{"compound": "NbNi4Ag", "space_group": "F-43m", "method": "PET-OMat-S (machine-learned potential)", "νH": 0.294, "longitudinal wave velocity of the polycrystalline aggregate [km s⁻¹]": 5.700, "isotropic aggregate VS [km s⁻¹]": 3.079, "θD^el [K]": 437.8}
{"compound": "CsLiBr2", "space_group": "Immm", "method": "DFT-PBEsol", "remark": "doubtful", "νH": 0.312, "isotropic aggregate VS [km s⁻¹]": 1.353, "θD^el [K]": 140.5}